First-principles data

N$_4$Si$_3$, Si PKA, β-Si$_3$N$_4$ form, 0 K, 182-atom system, knock-on of an atom with 4 bonded N neighbours, aimed 55° away from one and about 3° away from [$\bar{1}$010], initial line of flight missing the N site 3.2 Å ahead by 0.9 Å
functional: r2SCAN molecular dynamics
largest single-atom E$_{kin}$ excluding the struck atom, following a recoil of 11.9 eV: 0.9 eV
largest single-atom E$_{kin}$ excluding the struck atom, following a recoil of 14.3 eV: 1.3 eV
largest single-atom E$_{kin}$ excluding the struck atom, following a recoil of 17.2 eV: 1.6 eV
largest single-atom E$_{kin}$ excluding the struck atom, following a recoil of 20.6 eV: 2.1 eV
largest single-atom E$_{kin}$ excluding the struck atom, following a recoil of 24.8 eV: 2.7 eV
largest single-atom E$_{kin}$ excluding the struck atom, following a recoil of 29.7 eV: 3.4 eV